Simulation summary

With PBEsol+DMFT, we obtain for MnCoPtAl (space group F4̄3m, no. 216) (+1% biaxial strain in the (110) plane) a maximum PM-phase persistent d-shell moment of 3.655 Bohr magnetons and a maximum instantaneous local moment of a d shell of 3.793 Bohr magnetons.
Calculations on vanadium monoselenide (VSe) (space group P6₃/mmc, no. 194) with PBEsol+DMFT (remark: not the ground state) yield a maximum PM-phase persistent d-shell moment of 2.949 Bohr magnetons and a maximum instantaneous local moment of a d shell of 3.099 Bohr magnetons.
Calculations on V₄WIr₅ (space group P4/mmm, no. 123) with PBEsol+DMFT yield a maximum PM-phase persistent d-shell moment of 0.290 Bohr magnetons, a maximum instantaneous local moment of a d shell of 1.865 Bohr magnetons and a mass enhancement m*/m of 1.226.
With PBEsol+DMFT, we obtain for MoW2S8 (space group P-3m1) a maximum PM-phase persistent d-shell moment of 0.583 Bohr magnetons, a maximum instantaneous local moment of a d shell of 1.861 Bohr magnetons and a mass enhancement m*/m of 1.279.